According to TASK, V_O+NH near the interface of amorphous HfO2 on amorphous InGaZn4O7 (0.6 Å into the a-InGaZn4O7 from interface 1) (remark: one site in one model; the glass itself may hold the carrier; the passivant doesn't stay bonded at the defect; the same calculation in HSE06 missed its lab check) has an Et − Ev (+3/0), a-InGaZn4O7 of 0.38 eV.